r²SCAN gives hexagonal Mg2 Pt1 Si1 [No. 194] a λ of 0.29, a Σλ_ν/λ for the three lowest phonon branches (ν = 1–3) of 25 %, a SC transition temperature (Tc) of 0.00 K, a superconducting critical temperature Tc (anisotropic calculation) of 0.00 K, a phonon-enhanced Sommerfeld coefficient of 2.4 mJ/(K² mol of formula units) and a total density of states at EF (spin up + spin down) of 0.20 per eV per atom.
r²SCAN predicts that rhombohedral Ge5 Te6 [No. 166] has a λ of 0.89, a Σλ_ν/λ for the three lowest phonon branches (ν = 1–3) of 28 %, a SC transition temperature (Tc) of 3.8 K, a superconducting critical temperature Tc (anisotropic calculation) of 4.1 K, a superconducting transition temperature from the McMillan formula of 4.0 K and an Allen–Dynes Tc of 4.2 K.
PBEsol+SOC gives hexagonal As2 Au1 Pd1 Sr2 [No. 187] a λ of 0.23, a Σλ_ν/λ for the three lowest phonon branches (ν = 1–3) of 16 %, a SC transition temperature (Tc) of 0.00 K, a superconducting critical temperature Tc (anisotropic calculation) of 0.00 K, a phonon-enhanced Sommerfeld coefficient of 3.9 mJ/(K² mol of formula units) and a total density of states at EF (spin up + spin down) of 0.22 per eV per atom.
r²SCAN predicts that tetragonal La2 O1 [No. 123] has a λ of 1.45, a Σλ_ν/λ for the three lowest phonon branches (ν = 1–3) of 61 %, a SC transition temperature (Tc) of 12 K, a superconducting critical temperature Tc (anisotropic calculation) of 12 K, a superconducting transition temperature from the McMillan formula of 11 K and an Allen–Dynes Tc of 13 K.